{"formula": "Pd3FeCu2", "sg": "P4/mmm, tetragonal", "xc": "BLYP", "theoretical band gap [eV]": 0.00}
{"formula": "CaO", "xc": "BLYP+D3", "theoretical band gap [eV]": 3.72, "experiment": "band gap = 6.9 eV (rocksalt)"}
{"formula": "Ti5Ir4Al", "sg": "P4/mmm, tetragonal", "xc": "r2SCAN+SOC", "theoretical band gap [eV]": 0.00}
{"formula": "Hf3Sn", "sg": "Pm-3m", "case": "on the lattice of Ti3Sn", "xc": "r2SCAN-L", "theoretical band gap [eV]": 0.00}
{"formula": "Al2SSe2", "sg": "Imm2, orthorhombic", "xc": "DFT-r2SCAN", "theoretical band gap [eV]": 2.75}
{"formula": "HfZrTa2Ge2", "sg": "I4mm", "case": "-0.5% uniaxial strain along [110]", "xc": "DFT-HSE06", "theoretical band gap [eV]": 0.00}
{"formula": "Fr2Li3I4Br", "sg": "C2/m, monoclinic", "xc": "DFT-HSE06", "theoretical band gap [eV]": 4.72}
{"formula": "La2Y2O4TeSe", "sg": "Amm2, orthorhombic", "case": "+1% biaxial strain in the (001) plane", "xc": "GAM", "theoretical band gap [eV]": 1.69}
{"formula": "MgP2", "sg": "I4122, tetragonal", "case": "on the lattice of MgAs2", "xc": "DFT-r2SCAN", "theoretical band gap [eV]": 1.36}
{"formula": "Li3UO4", "sg": "I4/mmm, tetragonal", "case": "+2% uniaxial strain along [100]", "xc": "HISS", "theoretical band gap [eV]": 5.15}
{"formula": "Rb2KTeH", "sg": "P4/mmm, tetragonal", "xc": "mTASK", "theoretical band gap [eV]": 5.61}
{"formula": "ordered TiSi0.75Ge0.25", "sg": "C2/m, monoclinic", "xc": "DFT-r2SCAN", "theoretical band gap [eV]": 0.00}
{"formula": "1T-SnS2", "case": "+1.5% shear strain between [0001] and [11-20]", "xc": "HSE06+D3", "theoretical band gap [eV]": 2.47, "experiment": "SnS2 (P-3m1): band gap = 2.1 eV (n-type)"}
{"formula": "Sn4SiGe5", "sg": "Imm2", "case": "-2% biaxial strain in the (010) plane", "xc": "DFT-HSE06", "theoretical band gap [eV]": 0.00}
{"formula": "AuAg", "sg": "Pmma, orthorhombic", "xc": "HSE12s", "theoretical band gap [eV]": 0.00}
{"formula": "PbCaS2", "sg": "R-3m", "xc": "SOGGA11-X", "theoretical band gap [eV]": 4.07}
{"formula": "BaSbSi", "sg": "P-6m2", "xc": "DFT-HSE06", "theoretical band gap [eV]": 0.00}
{"formula": "NiAu2In", "sg": "P4/mmm, tetragonal", "case": "on the lattice of PdAu2In", "xc": "vdW-DF-C09", "theoretical band gap [eV]": 0.00}
{"formula": "cubic perovskite MgTlF3", "xc": "DFT-HSE06", "theoretical band gap [eV]": 5.25}
{"formula": "Cs2CuAuCl6", "sg": "I4/mmm", "xc": "DFT-r2SCAN", "remark": "doubtful: two programs disagree under PBEsol", "theoretical band gap [eV]": 0.49}
{"formula": "Ta3Au", "sg": "Cmmm, orthorhombic", "xc": "LAK", "theoretical band gap [eV]": 0.00, "experiment": "Ta3Au (A15, Pm-3n): band gap = 0 eV (a metal, no gap)"}
{"formula": "Ge3Si5", "sg": "P-4m2", "case": "+3.6% biaxial strain in the (110) plane", "xc": "TASK", "theoretical band gap [eV]": 0.37}
{"formula": "ordered Ge0.4Sn0.6", "sg": "R3m, rhombohedral", "case": "+1.5% biaxial strain in the (0001) plane", "xc": "DFT-HSE06", "theoretical band gap [eV]": 0.00}
{"formula": "LaPt2Zn2", "sg": "Fmmm", "xc": "r2SCAN+D3(BJ)", "theoretical band gap [eV]": 0.00}